When S segregated at the Σ7 (21-30)[0001] symmetric tilt grain boundary in hcp Ru (one solute atom per 0.61 nm²) is calculated with DFT-r2SCAN (remark: not checked against measurements; the host has moments that may be an artifact), the free-surface segregation energy from a substitutional site in bulk Ru (negative if bound) (solute left where the cleavage finds it) is -4.82 eV.